Computed values

## β-gallium oxide, Na_Ga, charge-neutral, on the Ga(oct) sublattice
DFT-r2SCAN results
distance between Na and its nearest O neighbour: 2.06 angstrom
d(Na–O) for the 2nd–3rd nearest O atoms: 2.15 angstrom
interatomic distance r(Na–O) to the 4th closest O atom: 2.23 angstrom
interatomic distance r(Na–O) to the 5th closest O atom: 2.24 angstrom
interatomic distance r(Na–O) to the 6th closest O atom: 2.29 angstrom